First-principles data

[r2SCAN+DMFT at 600 K with a fixed double counting, paramagnetic] Sc₈MnRh₇ intermetallic [Pm-3m], double counting: fixed, bands: r2scan, kelvin: 600: paramagnet's gap by DMFT = 0.0 eV, paramagnet's largest lasting local moment along one axis by DMFT = 2.24 μB, largest instantaneous local moment along one axis by DMFT = 2.70 μB
[HSE] BaB₃C₂N [C2]: calculated band gap = 0.69 eV
[PBEsol+DMFT at 600 K with a fixed double counting] La2CoTiAsN3 [P4/nmm], double counting: fixed, bands: pbesol, kelvin: 600: magnetic ions' share of the states at the poorer edge of the gap by DMFT, taken as 0 if there is no gap or a wide band sets it = 0.00 %
[r²SCAN] terbium copper chromium telluride Tb₂Cu₃Cr₃Te₆ [P-3m1] (remark: 4f moments left out; the magnetic order is undecided): largest atomic moment = 3.66 μB, magnetisation = 0.15 T, size of the spin polarisation at Fermi level = 11 %, lead of parallel spins over the best other order = -367 meV per magnetic atom
[GGA-PBEsol] ZrTiVMn₃ intermetallic [P6₃mc], (21-30) facet, nonmagnetic calculation: surface energy = 2.94 J/m²
[r²SCAN] HfTi7 [P-6m2], (21-30) surface: surface energy = 2.10 J/m²
[r²SCAN] vanadium nickel copper silicide V₂NiCuSi₂ [Pmn2₁]: calculated band gap = 0.00 eV
[r2SCAN+U] barium iron niobium oxide Ba₄FeNbO₈ [P2₁/c] (remark: the magnetic order is undecided): magnetic moment = 0.18 μB per atom
[r2SCAN+rVV10 fit to orders] CuCr₂S₃Br [R-3m]: Curie-Weiss temperature by the fit to orders = 143 K
[r²SCAN] HfOs intermetallic [Pm-3m], (210) facet: work function = 3.99 eV
[HSE] yttrium osmium oxide YOsO₄ [Pc]: volume = 12.1 Å³ per atom
[r²SCAN] copper titanium oxide Cu₂Ti₂O₅ [Cm]: magnetic moment = 0.00 μB per atom
[r2SCAN+rVV10] C₃Sb₄ [P-1]: volume = 22.3 Å³ per atom
[r²SCAN] copper carbide Cu₂C [P-3m1]: formation energy = 0.07 eV per atom
[r²SCAN] Li5SbSe [P63/mmc]: density = 2.90 g/cm³, energy above competing phases = 33 meV/atom, cohesive energy = 2.86 eV/atom
[r²SCAN] SiNI [Pca21]: volume = 21.6 Å³ per atom